First-principles data

At the MACE-MPA-0 (machine-learned potential) level, Zr₂Si₃C₄Ge (#119) shows a lowest optical phonon at the zone centre (negative if imaginary) of 39.11 cm⁻¹.
According to GGA-PBEsol, HfV4 (C2/m) has a lowest optical phonon at the zone centre (negative if imaginary) of -45.26 cm⁻¹.
At the HSE06 hybrid DFT level, Pt₅Au (#123) (-1.2% biaxial strain in the (001) plane) shows a lowest optical phonon at the zone centre (negative if imaginary) of 37.15 cm⁻¹.
According to HSE06 hybrid DFT, HfPtNiZn (F-43m) (+2% biaxial strain in the (111) plane) has a lowest optical phonon at the zone centre (negative if imaginary) of 81.81 cm⁻¹.